compound & symmetry & theory & result \\
\hline
DyAlB4 & No. 65 & r²SCAN & ρ(300 K) 11.0 μΩ cm \\
Rb2PbO3 & No. 36 & HSE & calculated direct band gap 2.73 eV; calculated energy gap including spin-orbit interaction 2.73 eV \\